We ran RPA@r²SCAN on ZrTiPd2Si2 (P-4m2) (ordered P-4m2 structure with 33% unlike-atom pairs) and found that its relative energy vs. the P-4m2 ordering with 100% heteroatomic pairs is 536.4 meV/atom.
We ran SevenNet-0 (machine-learned potential) on Mn2IrCo2CuAl2 (P-4m2) (ordered P-4m2 structure with 67% unlike-atom pairs) and found that its relative energy vs. the P-4m2 ordering with 100% heteroatomic pairs is -22.30 meV/atom.
We ran SOGGA on Ti2Ru2CoCuAl2 (P-4m2) (ordered P-4m2 structure with 33% unlike-atom pairs) (remark: doubtful) and found that its relative energy vs. the P-4m2 ordering with 100% heteroatomic pairs is -36.56 meV/atom.
When Ti2FeIr2CuGa2 (I222) is calculated with optPBE-vdW (remark: doubtful: it includes the strain energy of another functional's geometry), the relative energy vs. the P-4m2 ordering with 100% heteroatomic pairs is 12.43 meV/atom.
When MnFeIr2Co2In2 (I222) is calculated with vdW-DF2 (remark: doubtful: it includes the strain energy of another functional's geometry), the relative energy vs. the P-4m2 ordering with 100% heteroatomic pairs is 19.87 meV/atom.
We ran HSE06 on Mg2HfZrRh2Ga2 (P-4m2) (P-4m2 order with 67% unlike pairs) (remark: doubtful: it includes the strain energy of another functional's geometry) and found that its relative energy vs. the P-4m2 ordering with 100% heteroatomic pairs is 55.39 meV/atom.